Calculated properties

Formula & Case & Theory & Remark & Result \\
\hline
freestanding Hf0.5Zr0.5O2 membrane with (110) faces and 4 cation layers, derived from the polar oIII polymorph (Pca2_1) & spontaneous polarization along c, Hf/Zr/Hf/Zr plane sequence, bare slab & PBEsol on r²SCAN+rVV10 geometries & not checked against measurements & specific surface energy (mean of both faces) 1.51 J m⁻²; relative energy ΔE referenced to monoclinic P21/c bulk 925.2 meV per cation; energy of the uncleaved crystal above the bulk monoclinic phase (space group P21/c) 55.8 meV per cation; abs. face-to-face vacuum-level offset 0.00 eV \\
free-standing (001) slab of monoclinic (P21/c) HfO2 with 2 cation layers & 26 Å² surface cell, 2 H2O added to each of the top and bottom faces & HSE06 on r²SCAN+rVV10 geometries & the same calculation in r2SCAN+rVV10 missed its lab check & specific surface energy (mean of both faces, relative to the crystal and free H2O at 0 K) 0.03 J m⁻²; adsorption energy per H2O relative to the bare film (negative if favorable) -1.499 eV \\
a free-standing (100) film of 6 cation layers cut from antipolar orthorhombic (Pbca) ZrO2 & indexed on a 10.1 × 5.3 × 5.1 Å cell, with 1 × (O added as a peroxide) on each face per 27 Å² cell & r²SCAN+rVV10 & not checked against measurements & specific surface energy (mean of both faces, relative to the crystal and free O2 at 0 K) 2.15 J m⁻²; E_rel w.r.t. monoclinic P21/c bulk and O2(g) at 0 K 618.7 meV per cation; energy of the uncleaved crystal above the bulk monoclinic phase (space group P21/c) 21.0 meV per cation; energy to add oxygen from O2 to the adsorbate-free film as peroxide, per added atom (negative if downhill) 0.049 eV; abs. face-to-face vacuum-level offset 0.00 eV; IP − IP_bare (each from the bulk valence band edge and averaged over both faces) 0.04 eV \\